{"formula": "Ba2Sr2AsSbI2", "sg": "P2/m", "case": "lattice parameters set to Ba2Sr2AsSbBr2 values", "xc": "DFT-PBEsol", "lowest q = 0 optical phonon frequency ν_opt (minus sign if imaginary) [cm-1]": 36.55}
{"formula": "SiCl3", "sg": "R-3", "case": "at a pressure of 4 GPa", "xc": "rVV10", "lowest q = 0 optical phonon frequency ν_opt (minus sign if imaginary) [cm-1]": 56.23}